silicon, substitutional nitrogen atom complexed with a substitutional selenium atom, spin-polarized, total moment 0 μB at charge state +1 and 1 μB at charge state 0 by HISS (remark: depends on the cell's size; this method missed its lab check) -> (+1/0) CTL above the VBM 1.36 eV, (+1/0) CTL below the CBM 0.07 eV
ZnMgO2 (Pmc21), cerium substitutional on magnesium, atomically ordered alloy by DD-RSH-CAM (remark: less sure for a partly filled d or f shell; the host's gap may be too wide; not checked against measurements) -> (+2/+1) CTL above the VBM 3.13 eV, (+2/+1) CTL below the CBM 2.60 eV
Ge4SeS3 (P-1), phosphorus substitutional on sulfur, atomically ordered alloy, substitution at the 2i Wyckoff site, 3 neighbouring Ge atoms, average site–Ge distance 2.44 Å by HSE06 (remark: may be too deep; a charge may not be stable; not checked against measurements) -> (0/-1) CTL above the VBM 0.17 eV, (0/-1) CTL below the CBM 1.47 eV
BN (F-43m), interstitial N, net spin 2 μB at charge +1 and 1 μB at charge 0 by HISS (remark: this method missed its lab check) -> (+1/0) CTL above the VBM 2.19 eV, (+1/0) CTL below the CBM 4.46 eV
BiSbTe3 (P2/m), interstitial chromium, atomically ordered alloy by HSE06 (remark: an unsure finite-size correction; a lower state may be missing; spin-orbit coupling matters here, and is left out; less sure for a partly filled d or f shell; a charge may not be stable; this method missed its lab check) -> (+3/+2) CTL above the VBM 0.08 eV, (+3/+2) CTL below the CBM 0.56 eV, (+2/+1) CTL above the VBM 0.30 eV, (+2/+1) CTL below the CBM 0.33 eV
rutile germania (P42/mnm), copper substitutional on germanium, spin-polarized, total moment 4 μB at charge state +1 and 3 μB at charge state 0 by HSE06 -> (+1/0) CTL above the VBM 0.06 eV, (+1/0) CTL below the CBM 3.72 eV
monoclinic ZrO2 (P21/c), Au on Zr's site, net spin 1 μB at charge -4 and 0 μB at charge -5 by DD-r2SCAN (remark: it has rearranged away from the named sites; one charge is never the lowest (negative U); an unsure charge correction) -> (-4/-5) CTL above the VBM 4.42 eV, (-4/-5) CTL below the CBM 1.59 eV
Zn4SeS3 (P-43m), hafnium substitutional on zinc, atomically ordered alloy by HSE06 (remark: spin-orbit coupling matters here, and is left out; less sure for a partly filled d or f shell; the host's gap may be too narrow) -> (+2/+1) CTL above the VBM 2.01 eV, (+2/+1) CTL below the CBM 1.02 eV, (+1/0) CTL above the VBM 2.66 eV, (+1/0) CTL below the CBM 0.37 eV
monoclinic hafnia (P21/c), tungsten substitutional on hafnium complexed with a vacancy on the oxygen sublattice, at the O site with 3 Hf neighbors (average distance 2.08 Å), spin moment 1 μB in the +3 charge state and 2 μB in the +2 charge state by HISS (remark: the spin is unsure; the pair isn't bound at some charges; this method missed its lab check) -> (+3/+2) CTL above the VBM 3.31 eV, (+3/+2) CTL below the CBM 3.27 eV
AlGaSb2 (P-4m2), arsenic substitutional on gallium, atomically ordered alloy by r2SCAN+rVV10 with HSE06 band edges (remark: spin-orbit coupling matters here, and is left out) -> (+1/0) CTL above the VBM 0.52 eV, (+1/0) CTL below the CBM 0.58 eV
ZnMgSe2 (P-4m2), interstitial aluminum, atomically ordered alloy by G0W0 from r2SCAN + r2SCAN+rVV10 relaxation energies (remark: a lower state may be missing; the host's gap may be too narrow; not converged with the cell's size; not checked against measurements) -> (+1/0) CTL above the VBM 2.87 eV, (0/-1) CTL above the VBM 3.11 eV
anatase titania, cobalt substitutional on titanium, spin-polarized, total moment 2 μB at charge state +1 and 1 μB at charge state 0 by HISS (remark: the same atoms are lower as another defect; the host itself traps this carrier about as well; this method missed its lab check) -> (+1/0) CTL above the VBM 1.39 eV, (+1/0) CTL below the CBM 3.07 eV
bixbyite indium(III) oxide, molybdenum substitutional on indium complexed with a nitrogen substitutional on oxygen, ground-state structure at each charge state q by DD-r2SCAN (remark: its two charges lie on unlike sites or axes; not checked against measurements) -> (+2/+1) CTL above the VBM 2.55 eV, pressure coefficient of ε(+2/+1) − E_V -12 meV/GPa, pressure coefficient of the energy separation from the (+2/+1) level up to the CBM 47 meV/GPa
luzonite AlGa3As4, ruthenium substitutional on aluminum, atomically ordered alloy by HSE06 (remark: less sure for a partly filled d or f shell; a charge may not be stable) -> (-1/-2) CTL above the VBM 1.59 eV, (-1/-2) CTL below the CBM 0.09 eV
ceria (CeO2) (Fm-3m), Ca on Ce's site by DD-RSH-CAM (remark: r2SCAN misplaces the host's 4f levels) -> (+2/+1) CTL above the VBM 0.94 eV, (+2/+1) CTL below the CBM 4.19 eV, (+1/-2) CTL above the VBM 1.73 eV, (+1/-2) CTL below the CBM 3.40 eV
cubic scandia, phosphorus substitutional on oxygen by HSE06 (remark: an unsure finite-size correction; the host's gap may be too narrow; not checked against measurements) -> (+7/+5) CTL above the VBM 1.37 eV, (+7/+5) CTL below the CBM 4.34 eV
alpha-antimony(III) telluride, interstitial gold by DD-RSH-CAM (remark: an unsure finite-size correction; a lower state may be missing; spin-orbit coupling matters here, and is left out; less sure for a partly filled d or f shell; a charge may not be stable; this method missed its lab check) -> (+1/-1) CTL above the VBM 0.24 eV, (+1/-1) CTL below the CBM 0.04 eV
Si2CN4 (Aea2), interstitial Pt by G0W0 from r2SCAN + r2SCAN relaxation energies (remark: a lower state may be missing; spin-orbit coupling matters here, and is left out; less sure for a partly filled d or f shell; a charge may not be stable; an unsure finite-size correction; the carriers may be the host's own; the host's gap may be too narrow; not converged with the cell's size; not checked against measurements) -> (-2/-3) CTL above the VBM 6.36 eV
1T-SnSe2 (monolayer, free-standing), defect: Pd adatom by rev-vdW-DF2 (remark: the adatom has sunk in, nearly as a split interstitial; such values missed their lab check) -> (+1/0) CTL above the VBM 0.08 eV, (+1/0) CTL below the CBM 0.64 eV, absolute (+1/0) transition level (vacuum level = 0) -6.10 eV
3R-MoS2 (R3m), interstitial Ag by r2SCAN+rVV10 with HSE06 band edges + a hydrogenic model with r2SCAN's band mass (remark: a lower state may be missing; less sure for a partly filled d or f shell) -> (+1/0) CTL above the VBM 1.35 eV, (+1/0) CTL below the CBM 0.08 eV
4H-silicon carbide, magnesium substitutional on silicon complexed with a silicon antisite on the carbon site, on the quasi-cubic site of C and the quasi-cubic site of Si, net spin 1 μB at charge +3 and 2 μB at charge +2 by HSE06 (remark: it has rearranged away from the named sites; one charge is never the lowest (negative U)) -> (+3/+2) CTL above the VBM 1.24 eV, (+3/+2) CTL below the CBM 1.90 eV
AlGa3P4 (P-43m), zirconium substitutional on aluminum, atomically ordered alloy by r2SCAN with HSE06 band edges (remark: less sure for a partly filled d or f shell; this method missed its lab check) -> (+1/0) CTL above the VBM 1.46 eV, (+1/0) CTL below the CBM 0.83 eV, (0/-1) CTL above the VBM 2.04 eV, (0/-1) CTL below the CBM 0.25 eV
beta-silicon nitride, vacancy on the nitrogen sublattice complexed with interstitial hydrogen, nitrogen site having 3 silicon neighbours, mean distance 1.73 Å, excess of spin-up over spin-down worth 0 μB at charge 0 and 1 μB at charge -1, charge -1 relaxed to a metastable form by HSE06 (remark: one charge is never the lowest (negative U)) -> (0/-1) CTL above the VBM 4.81 eV, (0/-1) CTL below the CBM 0.96 eV
an adatom of H on free-standing monolayer ZrNCl (β) by HSE06 (remark: depends on the cell's size; the carrier is lower when delocalised; the same atoms are lower as another defect; such values missed their lab check) -> (0/-1) CTL above the VBM 3.12 eV, (0/-1) CTL below the CBM -0.23 eV, absolute (0/-1) transition level (vacuum level = 0) -4.31 eV
α-quartz SiO2 (P3221), Al on Si's site next to C on Si's site, in its lowest form at each charge by HSE06 (remark: not checked against measurements) -> (+1/0) CTL above the VBM 0.44 eV, pressure coefficient of ε(+1/0) − E_V 21 meV/GPa, pressure coefficient of the energy separation from the (+1/0) level up to the CBM 84 meV/GPa
Al3InP4 (P-43m), chromium substitutional on aluminum, atomically ordered alloy by r2SCAN with HSE06 band edges (remark: less sure for a partly filled d or f shell; the host's gap may be too narrow; this method missed its lab check) -> (+1/0) CTL above the VBM 0.64 eV, (+1/0) CTL below the CBM 1.76 eV, (0/-1) CTL above the VBM 1.54 eV, (0/-1) CTL below the CBM 0.86 eV
Se on S's site beside a vacancy of S across the layer in free-standing monolayer 2H-WS2 by r2SCAN+rVV10 with spin–orbit coupling (remark: such values missed their lab check) -> (0/-1) CTL above the VBM 1.58 eV, (0/-1) CTL below the CBM 0.13 eV, absolute (0/-1) transition level (vacuum level = 0) -4.14 eV
cubic dysprosia, rhodium substitutional on dysprosium, substitutional site 8a, coordination number 6 with O ligands, mean bond length at the site 2.28 Å by DD-RSH-CAM (remark: less sure for a partly filled d or f shell; the carriers may be the host's own; a charge may not be stable; the host's gap may be too wide) -> (+4/+2) CTL above the VBM 0.80 eV, (+4/+2) CTL below the CBM 5.92 eV
additional silver atom in the amorphous In2O3 matrix, averaged over the lowest-energy site in each cell by DD-PBE0 on r2SCAN geometries (remark: not checked against measurements; a learned potential made the glass) -> (+2/+1) CTL above the VBM 1.37 eV
GaAl3P4 (P-43m), K on Al's site, an ordered alloy by r2SCAN with HSE06 band edges -> (+1/0) CTL above the VBM 0.63 eV, (+1/0) CTL below the CBM 1.67 eV
aluminum nitride, titanium substitutional on aluminum complexed with interstitial hydrogen, N↑ − N↓ equivalent to 1 μB at q = +1 and 0 μB at q = 0, higher-lying local minimum at q = +1 by HISS (remark: one charge is never the lowest (negative U); this method missed its lab check) -> (+1/0) CTL above the VBM 1.60 eV, (+1/0) CTL below the CBM 5.02 eV
HZO (Pc), silicon substitutional on hafnium complexed with a tungsten substitutional on hafnium, ordered alloy, lowest-energy configuration for each charge state by HSE06 (remark: not checked against measurements) -> (+2/+1) CTL above the VBM 3.29 eV